First-principles data

At the RPBE at r2SCAN's lattice level, the arsenic–magnesium complex (As(Si)–Mg(Si)) in 4H-CSi (space group No. 186) (4H, q = +1, Cs symmetry) shows an interatomic distance d_Mg–C from the defect Mg, averaged over 4 adjacent C atoms of 2.095 Å.